{"compound": "amorphous InGaZnO4 (cooled at 3 K/ps)", "system": "Ga atom (bonded to 5 O; 3.50 Å from the defect) at an O vacancy (charge 0; the missing O was bonded to 1 In, 1 Ga and 2 Zn; nearest metals In at 1.5 Å, Ga at 1.8 Å, Zn at 2.2 Å, Zn at 2.7 Å and Ga at 3.5 Å)", "method": "HSE06 on r²SCAN geometries", "remark": "such values missed their lab check; a learned potential made the glass; includes a lasting rearrangement of the glass", "quadrupole coupling C_Q of ⁷¹Ga [MHz]": -11.3}